Computed values

## LiZrAsO5 (No. 15)
AM05 results
m_e*: 0.68 m_0

## gamma-Nb4N3 (I4/mmm)
r²SCAN results
remark: doubtful
ρ_ab (phonon-limited, 300 K): 33.74 micro-ohm cm
300 K lattice-scattering resistivity along c: 42.09 micro-ohm cm
EPC constant λ: 0.898
electron mean free path (EMFP) at room temperature: 3.349 nm
expt.: NbN0.75 (alloy): resistivity = 109 μΩ cm (300 K)

## fcc Cu, -1% uniaxial deformation along [110]
PBEsol results
electronic DOS in a window of about ±0.2 eV centered on the Fermi energy: 0.299 states/eV per atom
average v_F: 10.86 10⁵ m/s
unscreened plasma energy averaged over polarisation directions: 9.094 eV
⟨ρλ⟩ (orientational average): 6.506 10⁻¹⁶ Ω m²
ΔE vs. the undeformed cell: 0.498 meV per atom
σ_uniaxial (tensile > 0): -1.547 GPa
expt.: unstrained Cu (Fm-3m): plasma energy = 8.4 eV (300 K, infrared Drude fit)

## LaCo (No. 166)
r²SCAN results
remark: doubtful: the average over energy may be far from the value at the Fermi level itself, and can even change the other way
electronic DOS in a window of about ±0.2 eV centered on the Fermi energy: 1.399 states/eV per atom

## Pb2Sn2CdTe5 (P3m1)
r²SCAN results
remark: without LO-TO splitting
top zone-centre optical mode: 162 cm^-1

## BaSrPd4Sn4 (No. 2)
BEEF-vdW results
V/N: 25.8 Å³/atom

## WNiB (No. 63)
r2SCAN+rVV10 results
electronic DOS in a window of about ±0.2 eV centered on the Fermi energy: 0.474 states/eV per atom

## SnZn4Se5 (No. 44), +0.5% equibiaxial strain in (001)
GLLB-SC results
calculated minimum vertical band gap: 2.034 eV

## MoVSi (No. 129)
LDA results
remark: doubtful: it includes the strain energy of another functional's geometry
ΔE_f: -0.42 eV atom⁻¹

## ordered In0.8Al0.2As (No. 119)
r²SCAN results
m_e*: 0.04 m_0

## ZnTa3B8 (No. 191), cell parameters taken from MgTa3B8
PBEsol results
electronic DOS in a window of about ±0.4 eV centered on the Fermi energy: 0.233 states/eV per atom

## Sr2RuBO6 (No. 225)
r²SCAN results
remark: not the ground state
lowest zone-center optical phonon frequency (negative if imaginary): -650.5 cm^-1

## Sr2SiF8 (No. 12), under uniaxial strain of +3% in the [001] direction, other dimensions fixed
r2SCANh results
calculated minimum vertical band gap: 8.500 eV
ΔE vs. the undeformed cell: 5.330 meV per atom
σ_uniaxial (tensile > 0): 3.860 GPa

## Pb2SiO4 (No. 139)
WC results
ΔE_f: -1.69 eV atom⁻¹
expt.: Pb2SiO4 (phase not stated): formation enthalpy = -312.7 kcal/mol (298 K)

## CuZn3Te4 (No. 215), +2% equibiaxial strain in (110)
r²SCAN results
remark: without LO-TO splitting
top zone-centre optical mode: 175 cm^-1

## In4As2NP (No. 8)
PBEsol results
longitudinal acoustic velocity (polycrystalline average): 4.216 km/s
shear sound speed (polycrystalline): 2.128 km/s
Debye temperature (elastic): 246.9 K

## ZrNb2WP4 (No. 25)
HSE06 results
electronic DOS in a window of about ±0.2 eV centered on the Fermi energy: 0.240 states/eV per atom

## Ga3BP4 (No. 160), under uniaxial strain of +2% in the [0001] direction, other dimensions fixed
PBEsol results
remark: doubtful
ε_s: 12.4

## FeRh2In (No. 166), -1% equibiaxial strain in (0001)
PBEsol+DMFT results
remark: not the ground state
largest long-lived d-shell local moment in the paramagnetic state: 3.041 μ_B
largest instantaneous d-shell magnetic moment: 3.155 μ_B

## LaPdAl4Ge2 (No. 166)
SevenNet-l3i5 (machine-learned potential) results
Hill-averaged shear modulus G_H: 24.47 GPa
Hill Young's modulus E_H: 67.24 GPa
elastic stiffness c11: 128.9 GPa
elastic stiffness c12: 73.40 GPa
elastic stiffness c13: 68.07 GPa
elastic stiffness c33: 123.3 GPa

## NaZnCl3 (Cmc21)
PET-MAD-S 1.6+D3(BJ) (machine-learned potential) results
compression modulus: 19 GPa

## Na2CdTe2 (No. 156)
PET-OMAD-S (machine-learned potential) results
ΔE_f: -0.67 eV atom⁻¹

## Ta4NiIr7 (No. 12), +2% equibiaxial strain in (001)
HSE06 results
lowest zone-center optical phonon frequency (negative if imaginary): 43.55 cm^-1

## CaInVF6 (No. 149)
PET-OMat-S (machine-learned potential) results
V/N: 18.6 Å³/atom

## KMg2Cd2P3 (No. 166)
HSE06 results
lowest zone-center optical phonon frequency (negative if imaginary): 52.66 cm^-1

## WSi3O8 (No. 71)
r²SCAN results
ΔE_f: -2.46 eV atom⁻¹

## Ti6Al2N (No. 164)
r2SCAN+D3(BJ)-ATM results
ΔE_f: -0.74 eV atom⁻¹

## Fe2Co3Ge (No. 164), -2% uniaxial deformation along [0001]
HSE06 results
calculated bandgap: 0.00 eV

## BaRh2Zn3 (No. 191)
SevenNet-0 (machine-learned potential) results
remark: doubtful: it relaxed to a cell whose proportions differ from the given one's by over 8%; without LO-TO splitting
top zone-centre optical mode: 187 cm^-1

## Li2HgBr2I2 (No. 1)
HSE06 results
lowest zone-center optical phonon frequency (negative if imaginary): 33.89 cm^-1

## NiAuSn4 (P4/mmm)
PBEsol results
V/N: 22.3 Å³/atom

## NiRhAl2 (No. 123)
r²SCAN results
density: 7.097 g/cm3
average nearest-neighbor distance ⟨d_NN⟩: 2.540 Å
lattice constant a: 4.159 Å
lattice parameter c: 2.915 Å
average Rh-site bond length (14 nearest neighbors): 2.708 Å